Task: estimate the r2SCAN+rVV10 result for Pb2Sn2S3Te (Amm2).
Answer: a 8.519 Å, b 4.207 Å, lattice parameter c 11.92 Å, ρ 6.809 g cm⁻³, average nearest-neighbor distance 2.717 Å and mean nearest-neighbor distance dNN(S) 2.605 Å

Q: What does r2SCAN+rVV10 give for the (100) facet of zirconium iridium arsenide ZrIrAs (#44) (8.3 Å film)?
A: The N(E) within ~0.2 eV of EF is 0.438 states/eV per atom.

Task: estimate the r2SCANh result for lutetium replacing tin in cassiterite (tin dioxide) (1 in 8) (remark: doubtful: the moment doesn't fit the electron count, so bands are partly filled on this k-mesh).
Answer: calculated maximum bandgap in the neighbourhood of the Fermi energy 2.554 eV, calculated E_LUMO − E_HOMO 0.000 eV, net μ_spin per cell 0.750 Bohr magnetons and highest spin moment of any atom 0.160 Bohr magnetons
Experiment gives undoped SnO2 (rutile, P42/mnm) a band gap of 3.5 eV.

Q: What does DFT-LDA give for the tungsten molybdenum carbide WMoC (#164)?
A: The N(E) within ~0.4 eV of EF is 0.502 states/eV per atom.

Q: What does PET-OMat-S (machine-learned potential) give for Sc3BiTe2 (Immm) (remark: without LO-TO splitting)?
A: The highest phonon wavenumber at q = 0 (without LO–TO splitting) is 201 cm^-1.

Task: estimate the HSE result for a neutral palladium antisite on the platinum site (3-fold site) in Pt₂Pd₄GeSi₂ (#1) (27-atom cell).
Answer: N(E) within ~0.4 eV of EF 0.169 states/eV per atom

Q: What does HISS give for the Ir-Al-Co compound Ir₈Al₇Co (#139) (close pair) (remark: doubtful: it includes the strain energy of another functional's geometry)?
A: The pair binding energy (negative = bound) is 0.585 eV.

Q: What does DFT-LDA give for iodine replacing selenium (site 3 of 5) in hafnium titanium selenide Hf₃Ti₂Se₁₀ (#164) (1 in 30)?
A: The calculated E_LUMO − E_HOMO is 0.000 eV.

Q: What does HSE give for Bi substituting for Ge in orthorhombic MgGeN2 (Pna21) (1 in 8)?
A: The a is 5.602 Å, the b is 6.641 Å, the lattice parameter c is 5.229 Å, the mean dopant–neighbour distance over the 4 closest atoms is 2.184 Å and the relative variation of the volume per atom is 3.953 %.

Task: estimate the r²SCAN result for a neutral Ti vacancy (site 1 of 3) in Zr2Ti3NbN6 (Pmm2) (48-atom cell, from the pure elements).
Answer: formation enthalpy 2.20 eV

Task: estimate the DFT-LDA result for a neutral antimony monovacancy (site 5 of 8) in indium aluminum antimonide In₅Al₃Sb₈ (#8) (48-atom cell, from the pure elements) (remark: doubtful: it includes the strain energy of another functional's geometry).
Answer: formation enthalpy 2.51 eV

Task: estimate the r²SCAN result for SnGeSi₅C (#82).
Answer: hole effective mass (harmonic mean over directions) 0.310 mₑ, Hill shear modulus 74.33 GPa, Young's modulus (Voigt–Reuss–Hill average) 179.8 GPa, c11 179.2 GPa, c12 64.57 GPa and c13 68.58 GPa